DFT results

SnPbK2O3 (R3m, rhombohedral)
functional: r2SCAN with spin-orbit coupling
r2SCAN VBM valley splitting: 0.000 meV

WCu6SiSe8 (F-43m, cubic)
functional: r2SCAN with spin-orbit coupling
r2SCAN VBM valley splitting: 0.000 meV

WSnO4 (Cc, monoclinic)
functional: r2SCAN with spin-orbit coupling
r2SCAN VBM valley splitting: 0.000 meV

rhombohedral perovskite AlBiO3
functional: r2SCAN with spin-orbit coupling
r2SCAN VBM valley splitting: 26 meV

ZnHgGeSe4 (I-4, tetragonal)
functional: r2SCAN with spin-orbit coupling
r2SCAN VBM valley splitting: 0.000 meV

K2Na3LiSb2 (R3m)
functional: r2SCAN with spin-orbit coupling
r2SCAN VBM valley splitting: 0.000 meV

Ba4SbTe2F7 (R3m, rhombohedral)
functional: r2SCAN with spin-orbit coupling
r2SCAN VBM valley splitting: 122 meV

GaOs3SiP (P212121, orthorhombic)
functional: r2SCAN with spin-orbit coupling
r2SCAN VBM valley splitting: 316 meV

HgSbF3 (R3m, rhombohedral)
functional: r2SCAN with spin-orbit coupling
r2SCAN VBM valley splitting: 0.000 meV

Li2GeTe3 (Imm2, orthorhombic)
functional: r2SCAN with spin-orbit coupling
r2SCAN VBM valley splitting: 0.000 meV

PtTl2I6 (Fm-3m, cubic)
functional: r2SCAN with spin-orbit coupling
r2SCAN VBM valley splitting: 0.000 meV

RuBa2H6 (Fm-3m, cubic)
functional: r2SCAN with spin-orbit coupling
r2SCAN VBM valley splitting: 0.000 meV